First-principles data

Task: estimate the DFT (r2SCAN) result for Tl2MnSiSe4 in I-42m.
Answer: electron effective mass 0.33 m_0

Q: What does DFT-PBEsol give for tetragonal Ru3Ir4 in I4/mmm, no. 139?
A: The volume is 13.8 Å³/atom.

Q: What does hybrid DFT (HSE06) give for B6NP4As in P3m1 (at 2.5 GPa)?
A: The calculated lowest direct bandgap is 1.109 eV.

Q: What does DFT (r2SCAN) give for tetragonal ordered Hf0.75Zr0.25O2 in P-4m2, no. 115 ((001)-plane biaxial strain: -3%, cell clamped out of plane)?
A: The reciprocal of the direction-averaged inverse hole effective mass is 1.099 m_0 and the average in-plane stress (tensile positive) is -22.09 GPa.

Q: What does PET-OMAD-S (machine-learned potential) give for trigonal B3Al3As2Sb4 in P3m1, no. 156?
A: The bulk modulus B is 67 GPa.

Task: estimate the DFT (r2SCAN) result for tetragonal TaRu3 in I4/mmm, no. 139 (lattice parameters set to TaAl3 values).
Answer: average distance from each atom to its closest neighbor 2.711 angstrom and avg. NN distance at the Ru site (12 neighbors) 2.812 angstrom

Q: What does PBEsol0+SOC give for tetragonal Rb2TiWN4 in I-4, no. 82?
A: The volume is 18.0 Å³/atom.

Q: What does TASK give for tetragonal Ga3Al2P2Sb3 in I-4m2, no. 119?
A: The electron effective mass is 0.15 m_0.